{"formula": "MgCoF5", "sg": "C2/c", "xc": "DFT-HSE06", "remark": "not the ground state", "computed largest energy gap near the Fermi level [eV]": 3.794, "computed ε(lowest unoccupied) − ε(highest occupied) [eV]": 3.794, "max. atomic spin moment ms [μB]": 3.324}
{"formula": "Ta₅Rh₄Pd", "sg": "P4/mmm, No. 123", "case": "(101)-oriented surface, 11.2-Å-thick slab", "xc": "DFT-PBEsol", "surface energy [J/m2]": 2.88}
{"formula": "TiMo₃S₂Se₆", "sg": "Cm, No. 8", "case": "sulfur-site nitrogen (next to 3 Mo), on 1 of 4 sublattice sites", "xc": "r²SCAN+SOC", "electronic density of states near the Fermi level (within about 0.4 eV) [states/eV per atom]": 0.328}
{"formula": "VSnS₄", "sg": "C2/m, No. 12", "xc": "HISS", "remark": "doubtful: the run may have ended in a false, metastable or unconverged electronic or spin state", "electronic density of states near the Fermi level (within about 0.4 eV) [states/eV per atom]": 0.279, "spin polarization near EF [%]": 79.50, "max. atomic spin moment ms [μB]": 1.645}